formula; symmetry; system; method; remark; energy of formation [eV]
Cd6ZnTe7; R3m; neutral O interstitial, 42-atom cell, from the pure elements; HSE06; -; -0.52
Al4Ga2N3P3; P3m1; neutral nitrogen-site vacancy (site 1 of 3), 48-atom supercell, elemental reference states; PBEsol; -; 3.72
Ta2Mo2Se5Te3; P1; neutral Mo vacancy (site 1 of 2), 24-atom cell, from the pure elements; r²SCAN+rVV10; -; 3.76
In5Ga2Sn4; C2/m; neutral In vacancy (9-fold site), 33-atom cell, from the pure elements; HSE06; doubtful: it includes the strain energy of another functional's geometry; 0.20